Simulation summary

compound, system, method, remark, result
amorphous Ga2O3, "O atom (bonded to 3 Ga at 1.84 to 2.00 Å), defect-free, quenched sample 4", r2SCAN, such values missed their lab check; a learned potential made the glass, C_Q(¹⁷O) 5.44 MHz; EFG asymmetry parameter η 0.64
reaction Al(C2H5)* + H* → Al* + C2H6* on Al-terminated θ-CuAl2(001), -, harmonic transition-state theory on r²SCAN+rVV10//rev-vdW-DF2, the same calculation in rev-vdW-DF2 missed its lab check on barriers, "log10 of the reverse rate constant in s⁻¹ at 300 °C, per site at unit coverages -4.0"
scission of surface-bound CHCCHCHCCHO into surface-bound CHCCHCHC and HCO on W(110), -, harmonic transition-state theory on rev-vdW-DF2, this method missed its lab check on barriers, "log10 k_fwd (s⁻¹) at 200 °C 5.0; log10 k_fwd (s⁻¹) at 300 °C 6.4; log10 k_fwd (s⁻¹) at 400 °C 7.4; log10 of the reverse rate constant in s⁻¹ at 300 °C, per site at unit coverages 1.9"
a-Al2O3 with a surface OH coverage of 7.2 per nm², "MoCl5 adsorbed on a full inhibitor layer of hexanethiol (bound by HexSH + OH* → C6H13S* + H2O; 4.5 per nm²), 1.11 nm² cell", r²SCAN+rVV10, "one patch of a glass that a learned potential made; the adsorbed precursor has a lower state, perhaps behind a barrier; the slab has a lower form", closest approach of the molecule's Cl to any inhibitor H atom 2.80 Å; Mo height of the precursor above the pristine layer's top heavy atom 0.9 Å; net Bader charge of the adsorbed molecule -0.12 e